Calculated properties

diamond cubic silicon, substitutional carbon neighboring hydrogen in an interstitial position, net spin 1 μB at charge 0 and 0 μB at charge -1 by HSE06 (remark: such energies were too low in their lab check) => vertical absorption energy for exciting an electron from the defect at charge -1 to the conduction band 0.15 eV, Eem for hole capture at q = -1 (vertical, if radiative) 0.99 eV
monoclinic HfO2 [P21/c], As on Hf's site, net spin 1 μB at charge -2 and 0 μB at charge -3 by DD-r2SCAN (remark: one charge is never the lowest (negative U); the same atoms are lower as another defect; such values missed their lab check) => vertical absorption energy for exciting an electron from the defect at charge -3 to the conduction band 2.21 eV
β-gallium oxide [C2/m], nitrogen in an interstitial position, net spin 1 μB at charge +4 and 0 μB at charge +3 by HISS (remark: the same atoms are lower as another defect; the host also self-traps holes; such values missed their lab check) => vertical photoionization energy for hole emission from charge state +4 3.30 eV
beta-Si3N4 [P63/m], C on Si's site next to interstitial H, net spin 1 μB at charge -2 and 0 μB at charge -3, in a metastable form at charge -3 by HSE06 (remark: it has rearranged away from the named sites; one charge is never the lowest (negative U); such energies were too low in their lab check) => vertical absorption energy for exciting an electron from the defect at charge -3 to the conduction band 3.27 eV, Eem for hole capture at q = -3 (vertical, if radiative) 2.50 eV
4H-silicon carbide [P63mc], chlorine-on-carbon substitution, on the hexagonal site of C, net spin 1 μB at charge 0 and 0 μB at charge -1 by HSE06 (remark: such energies were too low in their lab check) => vertical absorption energy for exciting an electron from the defect at charge -1 to the conduction band 0.88 eV, Eem for hole capture at q = -1 (vertical, if radiative) 2.26 eV
α-quartz silica, sodium in an interstitial position, net spin 1 μB at charge 0 and 0 μB at charge -1, in a metastable form at charge -1 by DD-r2SCAN (remark: one charge is never the lowest (negative U); such values missed their lab check) => vertical absorption energy for exciting an electron from the defect at charge -1 to the conduction band 5.68 eV, Eem for hole capture at q = -1 (vertical, if radiative) 4.90 eV
corundum (alumina), gallium-on-aluminum substitution, net spin 1 μB at charge -1 and 0 μB at charge -2 by HSE06 (remark: one charge is never the lowest (negative U); such energies were too low in their lab check) => vertical absorption energy for exciting an electron from the defect at charge -2 to the conduction band 2.64 eV, Eem for hole capture at q = -2 (vertical, if radiative) 5.47 eV
monoclinic ZrO2 [P21/c], Li on Zr's site, net spin 1 μB at charge -2 and 0 μB at charge -3 by HSE06 (remark: one charge is never the lowest (negative U); the host also self-traps holes; such energies were too low in their lab check) => vertical photoionization energy for hole emission from charge state -2 2.84 eV
zinc-blende Si0.5Ge0.5, tungsten-on-silicon substitution, an ordered alloy, net spin 2 μB at charge 0 and 1 μB at charge -1 by HISS (remark: the same atoms are lower as another defect; the spin is unsure; such values missed their lab check) => vertical absorption energy for exciting an electron from the defect at charge -1 to the conduction band 0.06 eV, Eem for hole capture at q = -1 (vertical, if radiative) 1.29 eV